DFT results

At the HISS level, an O vacancy with added 2 F near the interface of amorphous HfO2 on amorphous SiO2 (1.2 Å into the amorphous HfO2 from interface 1) (remark: one site in one model; shallow levels aren't counted; includes a wider rearrangement of the stack) shows a stable charge state across the a-HfO₂ band gap of 0.00 e.